DFT results

pristine Al(111), surface Al atom (bonded to 7 Al, and to N of the adsorbate; 0.3 Å above the adsorbate-free surface's top heavy atom) beside intact adsorbed N2H4, surface coverage 0.91 nm⁻²
functional: r2SCAN+rVV10
smallest bond length d(Al–Al): 2.83 Å
maximum bond distance r_max(Al–Al): 3.02 Å
Al–N bond length to the adsorbate: 2.09 Å